DFT results

We ran transition-state theory on r2SCAN-D4//PBE0-D3(BJ) on the gas-phase reaction Ge(NiPr2)4 → Ge(NHiPr)(NiPr2)3 + propene (remark: not checked against measurements) and found that its log10 of the HPL rate constant k∞ in s⁻¹ at 200 °C is -15.2, its log10 of the HPL rate constant k∞ in s⁻¹ at 300 °C is -10.3 and its log10 of the HPL rate constant k∞ in s⁻¹ at 400 °C is -6.8.
We ran r2SCAN on HSE06 geometries on the Mg$_{\mathrm{Si}}$ defect in alpha-quartz SiO$_{2}$ [P3$_{2}$21] (charge -1, spin 1/2, about C1 symmetry, nucleus: O with 2 Si at 1.61 to 1.62 Å, 2.58 Å from the atom with the most spin) (remark: HSE06, which gave the structure, may spread the hole too far; in a test radical the isotropic part was over 25% off the all-electron value) and found that its isotropic hyperfine parameter a for ¹⁷O is -4.43 MHz and its A$_{dip}$(¹⁷O) (A∥ = A$_{iso}$ + 2A_dip) is -9.97 MHz.
We ran r2SCAN on an fcc Cu bicrystal with substitutional Te at its Σ5 (210)[001] symmetric tilt boundary (tellurium at an areal density of one atom per 0.14 nm² of interface, tensile loading normal to the interface at 0 K, transverse lattice held constant, 30-site bicrystal with a minimum width of 3.6 Å and interfaces 12 Å apart, strain based on the impurity-free bicrystal's length) (remark: a rearranged structure's, as it gave way in part first, so it may depend much on the loading steps) and found that its distance between the Cu-Te neighbours that the load stretches most (at the highest stress) is 5.72 Å, its radius of the largest void, to the nearest nucleus (at the highest stress) is 2.4 Å and its largest lateral slip between neighbouring atoms (at the highest stress) is 2.9 Å.
We ran r2SCAN on an O atom (bonded to 1 In and 2 Zn; 2.53 Å from the defect) at interstitial H (charge +1; as a hydroxyl; nearest metals In at 2.6 Å, In at 2.6 Å, Zn at 3.7 Å, Zn at 3.7 Å and Zn at 3.8 Å) in low-density non-crystalline InGaZnO$_{4}$ (mass density 4.75 g/cm³) (remark: such values missed their lab check; a learned potential made the glass) and found that its C_Q(¹⁷O) is 4.82 MHz and its electric field gradient asymmetry parameter is 0.33.
We ran LAK on CaHgSn [P63mc] (r2SCAN structure) and found that its G/A (ballistic) across (0001) is 0.0454 ×10¹⁵ S/m², its G/A (ballistic) across (10-10) is 0.0787 ×10¹⁵ S/m², its G/A (ballistic) across (11-20) is 0.0798 ×10¹⁵ S/m² and its G/A (ballistic) across (10-11) is 0.0733 ×10¹⁵ S/m².
We ran ωB97M-V//ωB97X-D3(BJ) on gaseous Mo(iPrCp)2H (name: hydridobis(isopropylcyclopentadienyl)molybdenum) and found that its Mo 4d character of the vertically ionized orbital is 76 %, its C 2p character of the vertically ionized orbital is 22 % and its RMS radius of the orbital vacated by vertical ionization is 1.6 Å.
We ran r2SCAN+rVV10 on the etch step *TiI2 + *I → TiI3(g) (the Ti is an adatom, and takes I from the terrace) on Ti(0001) with a terrace I density of 0.8 per nm² (1.19 nm² supercell) (remark: r2SCAN+rVV10's magnetism here may be an artefact) and found that its Ti-I separation at the saddle point (bond formed in the reaction) is 3.21 Å, its Ti-I distance at the transition state, a bond that the reaction breaks, shorter of two is 3.18 Å, its Ti-I distance at the transition state, a bond that the reaction breaks, longer of two is 4.39 Å and its lower bound on the imaginary frequency of the transition state is 28 cm-1.
When the reaction Mo(NH3)F4* → Mo(NH3)F3* + F* on Mo/N-terminated β-Mo2N(001) is calculated with r2SCAN+rVV10//rev-vdW-DF2 (remark: this method puts whole depositions too far uphill; may include the slab's own magnetism), the reaction energy E$_{rxn}$, non-interacting separate adsorbates is 0.60 eV.
We ran ωB97M-V//ωB97X-D3(BJ) on the gas-phase dissociation InH3(AsH3)⁺ (in loosely held pieces) → InH3 + AsH3⁺ (remark: not checked against measurements) and found that its energy change on dissociation at 0 K is 2.52 eV.
When the reaction SiMe2(NMe2)2 → SiMe2(NMe2)* + NMe2* (with further changes of bonds; SiMe2(NMe2)2 = bis(dimethylamino)dimethylsilane) on bare C54-phase TiSi$_{2}$(001) (surface cell area 1.57 nm²) is calculated with RPBE//r2SCAN+rVV10 (remark: r2SCAN+rVV10 missed its lab check on barriers; a lower path may exist; other bonds change too; the slab has a lower form), the transition-state energy relative to the adsorbed state is 0.66 eV and the saddle-point energy relative to the isolated reactants is 1.15 eV.
When the Ba$_{\mathrm{Ge}}$ defect in zincblende Ge$_{0.5}$Si$_{0.5}$ is calculated with G0W0@r2SCAN + r2SCAN relaxation energies (remark: a charge may not be stable; not converged with the cell's size; not checked against measurements), the (-/2-) double acceptor level above the valence band is 0.97 eV.
We ran r2SCAN+rVV10 on the reaction H* + H* → H2(g) (recombinative desorption) at the two atoms of one dimer (Si-H and Si-H) on H-terminated Si(001)-(2×1) with a nearby top-layer C atom (one atom, nearest equivalent site not bonded to the reaction site) (2.36 nm² supercell) and found that its d(H–H) at the TS (bond formed) is 0.95 Å, its TS bond length of the shorter of the two Si–H bonds that are cleaved is 1.69 Å, its TS bond length of the longer of the two Si–H bonds that are cleaved is 2.15 Å and its lower bound on the imaginary frequency of the transition state is 780 cm-1.
When a free-standing HfO$_{2}$ slab (parent phase: polar orthorhombic Pca21, orientation: (010), cation layers: 6) (polar axis along c, 1 H$_{2}$O adsorbed on each surface per 26 Å² cell) is calculated with HSE06 on r2SCAN+rVV10 geometries (remark: not checked against measurements; sensitive to the arrangement of H), the magnitude of the vacuum-level offset between the two faces is 0.01 eV and the ionization energy shift with respect to the bare film (referenced to the bulk band edge, average of both faces) is -0.84 eV.
When gadolinium and cerium co-doped monoclinic HfO$_{2}$ (P21/c) on 12.5% and 6.25% of cation sites respectively, with 3.12% of O sites vacant for charge compensation (fully relaxed, single Hf$_{26}$Gd$_{4}$Ce$_{2}$O$_{62}$ SQS) is calculated with r2SCAN+rVV10 (remark: not checked against measurements), the shortest lattice parameter of the pseudocubic cell is 5.192 Å, the intermediate axis length of the pseudocubic unit cell is 5.203 Å and the largest pseudocubic lattice parameter is 5.362 Å.
When the reaction Ir(MeCp)(cod)(g) + 75/2 O3(g) → Ir(s) + 14 CO2(g) + 75/2 O2(g) + 19/2 H2O(g) (cod: 1,5-cyclooctadiene) is calculated with optB88-vdW//rev-vdW-DF2 (remark: this method missed its lab check, putting depositions too far uphill), the electronic reaction energy ΔE$_{r}$ is -129.15 eV, the reaction Gibbs energy at 200 °C with all gaseous species at partial pressures of 1 bar is -144.35 eV, the reaction Gibbs energy at 300 °C with all gaseous species at partial pressures of 1 bar is -147.65 eV and the reaction Gibbs energy at 400 °C with all gaseous species at partial pressures of 1 bar is -150.87 eV.
When a peroxide defect (q = +2) formed by hole self-trapping in amorphous In-Ga oxide with In:Ga = 1:5 (residing within a few Å of an O atom with states at the top of the valence band, original first shell: 2 Ga at 1.81 and 1.98 Å, 1 In at 2.07 Å) is calculated with DD-PBE0 (remark: a learned potential made the glass; not checked against measurements, and a related check on crystals missed; a single hole may be bound too weakly; one site in one model), the effective correlation energy U is -0.35 eV.
We ran r2SCAN + defect scattering theory on the Co$_{\mathrm{Mo}}$ defect in Mo$_{3}$Si [Pm-3n] (remark: not checked against measurements; it's magnetic in only some functionals) and found that its specific residual resistivity (dilute limit) is 15.8 μΩ cm per at.%.
We ran r2SCAN on HSE06 geometries on a H$_{\mathrm{i}}$-Ge$_{\mathrm{Al}}$ pair in alpha-Al$_{2}$O$_{3}$ (charge +1, spin 1/2, about C1 symmetry, nucleus: Al with 6 O at 1.83 to 1.99 Å, 3.45 Å from the atom with the most spin) (remark: this charge is never the stable one) and found that its quadrupole coupling constant C$_{Q}$(²⁷Al) is -2.93 MHz and its Voronoi atomic spin population ρ is 0.005 electrons.
We ran LC-ωPBE-D3(BJ)/SMD//B3LYP-D4 on the reaction of F⁻ with the SiGe oxide cluster model Ge(OH)$_{2}$F-OSiH$_{3}$ that breaks the Ge–O bond in aqueous solution (3 additional explicit H₂O, etchant at 1 mol L⁻¹, associative reaction path) (remark: this method missed its lab check; the change with temperature is unreliable) and found that its log10 of the pseudo-first-order Eyring rate constant per bond in s⁻¹ at 80 °C and 1 mol/L etchant is 4.5.
When InP (F-43m) at 6.25% Si occupancy of the In site (1.2×10²¹ Si atoms per cm³) (periodically repeated neutral impurity, at the pure host's r2SCAN+rVV10 lattice constants, SOC not included) is calculated with HSE06 on r2SCAN geometries (remark: not checked against measurements), the band velocity renormalization v/v$_{undoped}$ at the Fermi surface (corrected for Brillouin-zone folding) is 0.96, the spectral weight of the band crossing E$_{F}$ after unfolding is 74 %, the Si band character at E$_{F}$ is 7.9 % and the fraction of the band on the replaced host atom prior to doping, at the Fermi surface is 3.5 %.
When Mg at the Σ9 (114)[1-10] symmetric tilt grain boundary in bcc Mo (substituting for Mo, 4.75 solute atoms per nm²) is calculated with LAK + Landauer transport (remark: the same calculation in r2SCAN missed its lab check on pure metals' clean boundaries; may not be converged), the solute-induced increase in specific grain boundary resistance is 0.253 fΩ m², the specific resistance is 1.21 fΩ m², the ⟨R⟩, average electron reflection probability is 58.9 % and the Landauer G/A is 0.4864 ×10¹⁵ S/m².
We ran r2SCAN on an interstitial N2 molecule in amorphous In-Ga-Zn oxide (In:Ga:Zn = 10:1:1) (Fermi level at the conduction band minimum, against N2 gas) (remark: a learned potential made the glass; not checked against measurements; without dispersion) and found that its std. dev. of E$_{form}$ over sites bordering voids at charge 0 is 0.44 eV.
We ran r2SCAN on r2SCAN+rVV10 geometries on a surface Rh atom (bonded to 9 Rh, and to O of the adsorbate; 0.1 Å above the adsorbate-free surface's top heavy atom) beside the adsorbed product of the step W(CO)5* → W(CO)4* + CO* (earlier: W(CO)6 dissociates at its bond to CO) on bare Rh(111) slab (coverage 1.01 × 10¹⁴ cm⁻²) (remark: the product may have lower forms) and found that its Bader effective charge of rhodium in the ground state is 0.10 e and its Rh Bader charge (core-hole state, incl. hole charge) is -0.03 e.
We ran LDA on r2SCAN+rVV10 geometries on substitutional Cr on the Al site at the 180° domain wall lying in the (10-10) plane of wurtzite AlN (inversion domain boundary of zigzag IDB* type, charge state 0, wall area per defect 93 Å², wall advancing as a flat plane) (remark: not checked against measurements) and found that its energy barrier for moving the defect-free domain wall over the same wall area is 2.976 eV.
We ran r2SCAN on a Ga atom (neighbours O at 1.82, 1.86 and 1.93 Å; nearest metal Ga at 3.13 Å; 1.81 Å from the defect) with the most spin in its sphere at an O vacancy (charge +1; the missing O was bonded to 3 Ga; nearest metals Ga at 1.8 Å, Ga at 2.0 Å, Ga at 2.3 Å, Ga at 3.2 Å and Ga at 3.7 Å) in amorphous Ga-Zn-O with Ga:Zn = 5:1 (remark: a learned potential made the glass; this form is never the stable one in HSE06) and found that its N$_{s}$↑ − N$_{s}$↓ in the atom's PAW sphere is 0.121 electrons, its p-electron spin moment of the atom within its PAW sphere is 0.112 electrons and its d-orbital spin population in the atom's PAW sphere is 0.005 electrons.
We ran rev-vdW-DF2 on boron substituted for one ruthenium atom 2.2 Å beneath the CsCl-type RuSi(110) surface terminated by both ruthenium and silicon (boron relaxes away from the ideal site) and found that its Δz of B from the topmost clean-surface atoms (positive outward) is -1.29 Å, its off-centre displacement of the boron atom is 1.32 Å, its B–Ru NN distance is 2.07 Å, its B–Si NN distance is 2.21 Å, its net Bader charge of B is -0.08 e and its maximum host-atom displacement Δr$_{max}$ is 0.85 Å.
We ran HSE06 on the H$_{\mathrm{As}}$ defect in InAs (net charge +2, off-centre H in the optimised geometry, akin to an interstitial with an adjacent vacancy) and found that its on-site spring constant k$_{min}$ of hydrogen in the most compliant direction is 1.3 eV/Å², its intermediate principal value of the onsite force-constant tensor Φ$_{ii}$ of the hydrogen atom is 1.6 eV/Å² and its on-site IFC of H (stiffest axis) is 2.0 eV/Å².
We ran scalar-relativistic r2SCAN on a free pair of neutral rhodium and xenon atoms (lowest state found, V(r)/(Z_1Z_2e²/4πε_0r)) (remark: not checked against measurements) and found that its screening function χ at an internuclear separation of 1.4 Å is 0.00191, its screening function χ at an internuclear separation of 1.5 Å is 0.00132, its screening function χ at an internuclear separation of 1.6 Å is 0.000913, its screening function χ at an internuclear separation of 1.8 Å is 0.000417, its screening function χ at an internuclear separation of 2 Å is 0.000157 and its screening function χ at an internuclear separation of 2.2 Å is 4.03e-05.
When a Zn atom (bonded to 4 O; 3.73 Å from the defect) at an O vacancy holding two H (charge +2; as one H on metal and a hydroxyl; the missing O was bonded to 3 In and 1 Zn; nearest metals Zn at 1.9 Å, In at 2.0 Å, In at 2.3 Å, In at 2.9 Å and Zn at 3.7 Å) in amorphous InGaZnO_x (In/Ga/Zn molar ratio 1/1/2) is calculated with r2SCAN (remark: not checked against measurements; a learned potential made the glass; without the cell's charged background, about 0.2 eV higher per unit of positive charge; with the core hole its sign may differ), the ΔE$_{B}$(Zn 1s, initial state) with respect to the pristine-film Zn average is 0.80 eV and the initial-state Zn 1s core-level binding energy shift relative to the same atom in the defect-free structure is 0.01 eV.
We ran PBEsol on H atoms randomly occupying interstitial sites in Al$_{3}$Sc [Pm-3m] (12.0 for every 100 lattice sites, starting position chosen with an ML potential) (remark: the interstitials may not be on their most stable site) and found that its d$_{min}$(H–H) is 2.06 Å, its shortest H–Sc distance is 1.90 Å, its shortest H–Al distance is 1.80 Å, its d$_{min}$(Sc–Sc) is 3.94 Å, its shortest Sc–Al distance is 2.70 Å and its d$_{min}$(Al–Al) is 2.68 Å.
We ran scalar-relativistic MP2 on a free pair of neutral lithium and germanium atoms (lowest-energy state found, with respect to the isolated atoms) (remark: not checked against measurements) and found that its E$_{int}$ at R = 0.3 Å is 794.2 eV, its E$_{int}$ at R = 0.35 Å is 552.1 eV, its E$_{int}$ at R = 0.4 Å is 401.4 eV, its E$_{int}$ at R = 0.45 Å is 300.4 eV, its E$_{int}$ at R = 0.5 Å is 227.9 eV and its E$_{int}$ at R = 0.6 Å is 132.8 eV.
We ran RPBE + Boltzmann transport with electron-phonon scattering on face-centered cubic Pb and found that its ρ$_{ph}$(295 K) is 15.8 μΩ-cm and its λ$_{mfp}$ at 295 K, from ρλ/ρ$_{e}$-ph is 5.54 nm.